First-principles data

Compound & Symmetry & Method & Remark & Heat of formation [eV per atom] & experiment \\
\hline
Hf1 Ni4 Sb4 Ti1 Zr1 & I4̄, No. 82 & N12 & - & -0.64 & - \\
P2 Zn1 & Pna2₁, No. 33 & SevenNet-0 (machine-learned potential) & - & -0.27 & P2 Zn1 (phase not stated): formation enthalpy = -101.7 kJ/mol (298 K, relative to white phosphorus) \\
Ba1 Ca1 S2 & R3̄m, No. 166 & PET-OMat-S (machine-learned potential) & - & -2.07 & - \\
Br4 Cs1 O1 Ta1 & C2, No. 5 & DFT-r2SCAN & - & -1.88 & - \\
K4 Li4 S1 Se3 & I4mm, No. 107 & PET-OMAD-S (machine-learned potential) & - & -1.23 & - \\
Au1 Ba1 Ca1 Sb1 & F4̄3m, No. 216 & DFT-PBEsol & - & -0.87 & - \\
Ag1 Al1 Ir1 Zr1 & F4̄3m, No. 216 & DFT-r2SCAN & - & -0.57 & - \\
Cd2Hg2ZnSTe4 & Cm & DFT (LDA) & doubtful: it includes the strain energy of another functional's geometry & -0.29 & - \\
Cl1 H2 I3 Lu2 & P3m1, No. 156 & PET-OMat-S+D3(BJ) (machine-learned potential) & - & -1.55 & - \\
P2 Sr3 & P3̄m1, No. 164 & AM05 & doubtful: it includes the strain energy of another functional's geometry & -1.01 & P2 Sr3 (phase not stated): formation enthalpy = -152 kcal/mol (298 K) \\
As1 Li1 Sr1 & P6̄m2, No. 187 & RPA@r²SCAN & - & -1.09 & - \\
As1 Ni1 Zn1 & F4̄3m, No. 216 & DFT-HSE06 & doubtful: it includes the strain energy of another functional's geometry & -0.29 & - \\
Na1 Nb1 Rb2 Se4 & I4̄2m, No. 121 & MS1 & - & -1.13 & - \\
TiTe2 & P63/mmc & vdW-DF2 & - & -0.57 & TiTe2 (P-3m1): formation enthalpy = -50.9 kcal/mol, or -0.736 eV/atom \\
Si1 V1 & Pnma, No. 62 & DFT-HSE06 & - & -0.46 & - \\
Ga1 P1 & P6₃/mmc, No. 194 & PET-OMAD-S (machine-learned potential) & - & -0.03 & Ga1 P1 (zincblende, F-43m): formation enthalpy = -100.4 kJ/mol, or -0.5203 eV/atom (298.15 K) \\
Ga3 In1 S2 Se4 & Cm, No. 8 & DFT-PBEsol & - & -0.55 & - \\
Al1 As1 Cd1 Se1 & R3m, No. 160 & mBEEF & - & -0.65 & - \\
Mg2 S4 Zr1 & C2/m, No. 12 & MACE-MPA-0 (machine-learned potential) & - & -1.40 & - \\
Ag1 Pt8 & I4/mmm, No. 139 & DFT-HSE06 & - & 0.00 & - \\
RbLaSeTe & R3m & RPA@r²SCAN & - & -1.82 & - \\
awaruite (Ni₃Fe) & - & DFT (LDA) & - & -0.06 & - \\
CsKLi2ZrSe4 & P2 & DFT-r2SCAN & - & -1.52 & - \\
Ga1 Se4 Ta1 & P2/c, No. 13 & DFT-PBEsol & - & -0.50 & - \\
Ge2Nb2O7 & C2/m & optPBE-vdW & - & -2.28 & - \\
Zr2SnSe5Te & Cm & rVV10 & - & -0.89 & - \\
Bi4 C5 & R3c, No. 161 & PBEsol+D3(BJ) & doubtful: it relaxed to a cell whose proportions differ from the given one's by over 8% & 1.45 & - \\
PdPtTe2 & Pmmm & LAK & doubtful: it includes the strain energy of another functional's geometry & -0.40 & - \\
Ba3 Ga2 O6 & I4/mmm, No. 139 & MACE-MPA-0 (machine-learned potential) & - & -2.42 & - \\
As2 K3 Rb1 Zn1 & R3m, No. 160 & DFT-PBEsol & - & -0.41 & - \\
Ag3 Ga1 & P6̄m2, No. 187 & DFT-PBEsol & - & -0.04 & - \\
As1 K1 Zn1 & P6₃/mmc, No. 194 & r²SCAN+D3(BJ) & - & -0.60 & - \\